Calculated properties

amorphous SiO$_2$ (OH/Si = 1/6, modeled as Si$_{36}$O$_{75}$H$_6$), one Ne atom, at one cell's bottleneck, in a ring of 7 Si and 7 O atoms, centred 2.1 Å from the nearest atom of the undisturbed glass, closest contact Ne to O 2.34 Å, at the transition state by r2SCAN+rVV10 (remark: the glass is a bond-switching model) -> q$_{Bader}$(Ne) -0.03 e, Δr$_{max}$ of the host atoms 0.30 Å, glass strain energy 0.16 eV
amorphous Si4O5N2, one Ne atom, at one cell's bottleneck, in a ring of 6 Si, 1 N and 5 O atoms, centred 2.07 Å from the nearest atom of the undisturbed glass, closest contact Ne to O 2.35 Å, at the transition state by r2SCAN+rVV10 (remark: a learned potential made the glass) -> q$_{Bader}$(Ne) -0.04 e, Δr$_{max}$ of the host atoms 0.31 Å, glass strain energy 0.21 eV
amorphous phase of Si$_3$N$_4$, one Ne atom, at one cell's bottleneck, in a ring of 6 Si and 6 N atoms, centred 1.69 Å from the nearest atom of the undisturbed glass, closest contact Ne to N 2.15 Å, at the transition state by r2SCAN+rVV10 (remark: a learned potential made the glass; bonds of the glass change; the top is approximate, as no saddle converged) -> q$_{Bader}$(Ne) -0.09 e, Δr$_{max}$ of the host atoms 0.82 Å, glass strain energy 2.01 eV
amorphous sp²-bonded BN, one Ne atom, at one cell's bottleneck, in a ring of 7 B and 7 N atoms, centred 1.63 Å from the nearest atom of the undisturbed glass, closest contact Ne to N 2.33 Å, at the transition state by r2SCAN+rVV10 (remark: the glass is a bond-switching model; bonds of the glass change) -> q$_{Bader}$(Ne) -0.06 e, Δr$_{max}$ of the host atoms 0.72 Å, glass strain energy 0.78 eV